Computed values

Compound  Symmetry  Method  Mean interband ε2 from 800 to 2500 nm
Ag7Zn2Ga2  Imm2  r2SCAN meta-GGA  45
Zr3Pd2PtAl3  P-62m  r2SCAN meta-GGA  29